{"formula": "IrCo3Ni", "sg": "R3m", "case": "(11-20) surface, 3.8 Å film", "xc": "GGA-PBEsol", "density of states within about 0.2 eV of the Fermi level [states/eV per atom]": 1.460, "spin polarisation near the Fermi level [%]": -49.19, "largest spin moment on one atom [μB]": 1.949}
{"formula": "NbAsO5", "sg": "P4/n, No. 85", "xc": "SCAN0", "computed widest gap near the Fermi level [eV]": 5.906, "computed gap between filled and empty levels [eV]": 5.906}
{"formula": "Ca2CdSb2", "sg": "Cmc21", "case": "(100) surface, 9.2 Å film", "xc": "DFT-LDA", "ionization potential [eV]": 4.27}
{"formula": "InSbSe3", "case": "Pb substituting for In in a sheet, 14.3% Pb", "xc": "HSE", "remark": "doubtful", "electron affinity [eV]": 5.50}